1. orthorhombic In4SiGeS2Te4 (Amm2): TM (remark: doubtful: it includes the strain energy of another functional's geometry) In2GeSTe2–In2SiSTe2 mixing energy (I4mm endmembers as reference) -2.970 meV/atom